Formula; Symmetry; System; measured; Theory; Remark; Result
Al3NP2; Imm2; -; -; r2SCAN; -; computed band-gap energy 0.7 eV
Hf-Mo-Pt compound Hf2MoPt; P4/mmm; -; -; PBEsol+DMFT; -; "maximum PM-phase persistent d-shell moment 0.139 μB; largest instantaneous d-electron local moment 1.707 μB; quasiparticle mass enhancement 1.070"
PbWO3 (lead tungsten oxide); Pm-3m; -; -; HSE06; -; volume per atom 13 Å^3/atom
YZnPO; R-3m; -; -; PBEsol; -; formation energy per atom -1.9 eV/atom
KLiMgSe2 (potassium lithium magnesium selenide); I-4m2; -; -; TM; -; volume per atom 24 Å^3/atom
ZrMo2O8; C2/m; +3.38% shear strain between [100] and [010]; -; r2SCAN+D3(BJ); -; softest optical mode frequency at q = 0 (negative if unstable) 70.50 1/cm
Sr2Sb5As; Cm; -; -; r2SCAN+D3(BJ); -; formation energy per atom -0.6 eV/atom
PbMgSnS3 (lead magnesium tin sulfide); P3m1; -; -; MACE-MPA-0 (machine-learned potential); -; "VRH shear modulus G 24.90 GPa; Hill Young's modulus EH 65.05 GPa; stiffness matrix element C11 80.02 GPa; stiffness matrix element C12 37.35 GPa; stiffness matrix element C13 44.27 GPa; stiffness matrix element C33 94.90 GPa"
ZrCo5; F-43m; -; -; PBEsol; -; "density of states N(E) averaged over approximately EF ± 0.4 eV 1.353 states/eV per atom; spin polarization near EF -67.81 %; VRH shear modulus G 82.36 GPa; Hill Young's modulus EH 218.3 GPa; stiffness matrix element C11 304.2 GPa; stiffness matrix element C12 160.8 GPa"
IrAlS (iridium aluminum sulfide); Pmn21; -; -; PBEsol; -; bulk modulus B 153 GPa
La-Pt-Zn compound LaPt2Zn3; P6/mmm; -; -; PET-MAD-S 1.6 (machine-learned potential); without LO-TO splitting; ω_max(Γ) 227 1/cm
ScZrNi2; Cmmm; -; -; SCAN+rVV10; -; density of states N(E) averaged over approximately EF ± 0.4 eV 0.815 states/eV per atom
LaCo2Ga2B (lanthanum cobalt gallium boride); P4/mmm; -; -; PBEsol; -; volume per atom 15 Å^3/atom
VTiSiC3; P3m1; at 6 GPa; -; r2SCAN; -; softest optical mode frequency at q = 0 (negative if unstable) 102.3 1/cm
Zn2SiO4-III; -; -; Zn2SiO4 (willemite, R-3): band gap = 5.4 eV; LDA; -; computed Eg^dir 2.720 eV
Co2NiSi3P6; C2; +1.2% (010) biaxial strain; -; r2SCAN; -; softest optical mode frequency at q = 0 (negative if unstable) 69.29 1/cm
Al-Pt-Pd compound Al2PtPd; P4/mmm; -; -; HSE06; without LO-TO splitting; ω_max(Γ) 334 1/cm
B3N2P; I-4m2; +1.5% axial strain in the [100] direction; -; GFN1-xTB (tight binding); without LO-TO splitting; ω_max(Γ) 980 1/cm
BaSrAg2S2Se; Cm; at 2 GPa; -; r2SCAN; -; "unit-cell parameter a 14.56 Å; cell parameter along the b axis 4.359 Å; c 6.024 Å; crystal density 5.341 g/cm^3; avg. NN distance rNN 2.674 Å; shortest Se–neighbor distance in the first coordination shell 2.668 Å"
Al2S2Se; I41md; -; -; PBEsol; -; electron effective mass m* 0.36 m₀
Sr-In compound Sr3In4; Immm; -; -; PBEsol; doubtful: it relaxed to a cell whose proportions differ from the given one's by over 8%; formation energy per atom -0.5 eV/atom
SnSiO4; P2/c; -; -; r2SCAN; without LO-TO splitting; ω_max(Γ) 857 1/cm
SnGe2SiO8; C2/m; -; -; PET-OMat-S (machine-learned potential); -; "VRH shear modulus G 124.4 GPa; Hill Young's modulus EH 309.1 GPa; ν_VRH 0.243; isotropic aggregate VP 7.918 km/s; transverse wave speed cT in a polycrystalline solid 4.615 km/s; θD from elastic constants 708.5 K"
AgInGa4S4Se4; P-42m; -; -; HSE06; -; formation energy per atom -0.7 eV/atom
ZrAgGa2; P4/mmm; -; -; HSE06; -; bulk modulus B 110 GPa
AuAgZnIn; F-43m; -; -; r2SCAN+SOC; -; formation energy per atom -0.1 eV/atom
Ta8AlGaGe2 (tantalum aluminum gallium germanide); P422; -; -; rSCAN; -; computed band-gap energy 0.0 eV
HfZrSe3Te; P3m1; +1% (0001) biaxial strain; -; rVV10; -; volume per atom 28 Å^3/atom
Mg3SSe2; Immm; pressurized to 2.5 GPa; -; r2SCAN; -; "softest optical mode frequency at q = 0 (negative if unstable) 119.7 1/cm; orientation-averaged phonon thermal conductivity at room temperature 8.342 W/mK; direction-averaged lattice contribution to the thermal conductivity at room temperature with every element isotopically pure 8.552 W/mK"
Ba-Eu-Ca compound BaEu4Ca; P4/mmm; -; -; r2SCAN; -; volume per atom 47 Å^3/atom
Mn-Pt compound MnPt4; I4/m; -; -; mBEEF; -; total magnetic moment per atom 0.9 μB/atom
TiVW2N2 (titanium vanadium tungsten nitride); Imm2; -; -; r2SCAN; -; "density of states N(E) averaged over approximately EF ± 0.2 eV 0.451 states/eV per atom; isotropically averaged Drude plasma energy 4.428 eV; bulk resistivity × MFP, directional mean 11.40 10⁻¹⁶ Ω m²"